DFT results

With PBEsol, we obtain for the Au-Ag-In compound AuAg2In4 (C2/m, monoclinic) a ΔE_f of -0.10 eV atom⁻¹.

Calculations on Pb3S2Se (C2/c, monoclinic) with revM06 yield a theoretical E_g of 2.08 eV.